Computed values

slab model of the orthorhombic Pca21 ZrO2 (011) surface (free-standing, 16 cation layers), without surface passivation, polar axis along [001], surfaces designated by the film's polarization as cut | r2SCAN+rVV10 (remark: not checked against measurements; the film left that phase as it relaxed, and what it became depends on the search) | ⟨d_bond⟩ in cation layer 13 from the P+ face 2.136 Å | ⟨d_bond⟩ in cation layer 14 from the P+ face 2.123 Å | ⟨d_bond⟩ in cation layer 15 from the P+ face 2.145 Å | ⟨d_bond⟩ in cation layer 16 from the P+ face 2.118 Å